First-principles data

We ran TASK on In-on-Hf substitutional defect near the amorphous HfO2/amorphous InGaZn4O7 heterointerface (6-coordinated site (all O) in amorphous HfO2, 1.1 Å away from interface 2) (remark: one site in one model; a metastable level in HSE06; not converged with the cell's size; the same calculation in HSE06 missed its lab check) and found that its (0/-1) charge transition level above the VBM of amorphous InGaZn4O7 is 0.44 eV.